Simulation summary

r²SCAN+U predicts that Ca2Mn(AsO4)2·2H2O in P21/c has a shear modulus of 37.9 GPa, a Young's modulus of 97.6 GPa, a Poisson ratio of 0.29, a density of 3.62 g/cm³, a hydrostatic bulk modulus of 75.7 GPa and a universal anisotropy index of 0.36. Measurements on it find a density of 3.67 g/cm³ (brandtite).
r2SCAN meta-GGA gives tetragonal Fe3Al4 in I4/mmm, No. 139 a shear modulus of 92.9 GPa, a Young's modulus of 228 GPa, a Poisson ratio of 0.23, a density of 5.14 g/cm³, a hydrostatic bulk modulus of 140 GPa and a universal anisotropy index of 1.2.
r2SCAN meta-GGA predicts that trigonal BaLa4Ti4O15 in P3c1, No. 158 has a shear modulus of 75.0 GPa, a Young's modulus of 193 GPa, a Poisson ratio of 0.29, a density of 6.14 g/cm³, a hydrostatic bulk modulus of 149 GPa and a universal anisotropy index of 0.47.
r²SCAN+rVV10 predicts that monoclinic C4H2CoN2O5S in P2_1, No. 4 has a shear modulus of 16.8 GPa, a Young's modulus of 43.6 GPa, a Poisson ratio of 0.30, a density of 2.56 g/cm³, a hydrostatic bulk modulus of 30.2 GPa and a universal anisotropy index of 1.8.
r2SCAN meta-GGA predicts that hexagonal SrLa2Ga6 in P6/mmm, No. 191 has a shear modulus of 50.5 GPa, a Young's modulus of 120 GPa, a Poisson ratio of 0.19, a density of 5.93 g/cm³, a hydrostatic bulk modulus of 62.9 GPa and a universal anisotropy index of 0.10.
r²SCAN+rVV10 predicts that orthorhombic Ba4TeSe3 in Pmmm, No. 47 has a shear modulus of 22.1 GPa, a Young's modulus of 55.6 GPa, a Poisson ratio of 0.26, a density of 5.01 g/cm³, a hydrostatic bulk modulus of 38.1 GPa and a universal anisotropy index of 1.2.
r2SCAN meta-GGA gives SrBi3CuS6 in Pmc21 a shear modulus of 21.9 GPa, a Young's modulus of 55.8 GPa, a Poisson ratio of 0.27, a density of 6.11 g/cm³, a hydrostatic bulk modulus of 39.0 GPa and a universal anisotropy index of 0.70.
r²SCAN+rVV10 predicts that tetragonal SrYBi in I4/mmm, No. 139 has a shear modulus of 23.9 GPa, a Young's modulus of 59.6 GPa, a Poisson ratio of 0.25, a density of 6.17 g/cm³, a hydrostatic bulk modulus of 38.8 GPa and a universal anisotropy index of 0.24.
r2SCAN meta-GGA predicts that cubic Sr3Ni4Ga4 in I-43m, No. 217 has a shear modulus of 39.6 GPa, a Young's modulus of 101 GPa, a Poisson ratio of 0.28, a density of 6.05 g/cm³, a hydrostatic bulk modulus of 75.3 GPa and a universal anisotropy index of 0.01.
r²SCAN+rVV10 predicts that trigonal Sn3Te2Se in P-3m1, No. 164 has a shear modulus of 32.2 GPa, a Young's modulus of 79.4 GPa, a Poisson ratio of 0.23, a density of 6.39 g/cm³, a hydrostatic bulk modulus of 49.7 GPa and a universal anisotropy index of 2.2.
r²SCAN+rVV10 gives C6H6CdN10O2S in P-1 a shear modulus of 6.4 GPa, a Young's modulus of 16.9 GPa, a Poisson ratio of 0.33, a density of 2.12 g/cm³, a hydrostatic bulk modulus of 15.4 GPa and a universal anisotropy index of 1.7.
r2SCAN meta-GGA gives orthorhombic BaLa5Zn6 in Cmmm, No. 65 a shear modulus of 24.3 GPa, a Young's modulus of 61.4 GPa, a Poisson ratio of 0.26, a density of 6.19 g/cm³, a hydrostatic bulk modulus of 43.2 GPa and a universal anisotropy index of 0.47.